First-principles data

At the DFT (r2SCAN) level, the (321) surface of MnFe8 (I4/mmm) shows an E$_{surf}$ of 2.6 J m-2.
At the r²SCAN+rVV10 level, the (112) surface plane of As$_2$BaSn$_2$ (P4$_2$mc) (remark: may be polar) shows an E$_{surf}$ of 0.7 J m-2.
At the r²SCAN+rVV10 level, the (100) surface plane of AlMnRuTi (F$\bar{4}$3m) shows an E$_{surf}$ of 2.4 J m-2.
At the DFT (r2SCAN) level, the (01$\bar{1}$8) surface plane of C$_3$Cr$_4$Nb (R$\bar{3}$m) shows an E$_{surf}$ of 1.7 J m-2.
At the DFT-PBEsol level, the (001) surface plane of BLiSi$_2$ (P4$_2$/nmc) shows an E$_{surf}$ of 1.6 J m-2.
At the DFT (r2SCAN) level, the (0001) surface plane of Co$_3$Th (R$\bar{3}$m) shows an E$_{surf}$ of 1.2 J m-2.
According to DFT (r2SCAN), the (110) surface plane of Ga$_3$MnTi$_4$ (P4/mmm) has an E$_{surf}$ of 1.6 J m-2.
According to r²SCAN+rVV10, the (010) surface plane of arsenopyrite-type RuSSb has an E$_{surf}$ of 1.4 J m-2.
According to DFT (LDA), the (110) surface plane of Co$_3$Ni$_4$Pt (P4/mmm) has an E$_{surf}$ of 2.9 J m-2.
At the DFT (r2SCAN) level, the (100) surface of Sr2Os2O7 (Fd-3m) shows an E$_{surf}$ of 1.3 J m-2.
According to DFT (r2SCAN), the (010) surface plane of Mn$_3$Pd (Immm) has an E$_{surf}$ of 1.7 J m-2.
At the DFT (r2SCAN) level, the (011) surface plane of CeCuSe$_2$ (P2$_1$/c) shows an E$_{surf}$ of 0.5 J m-2.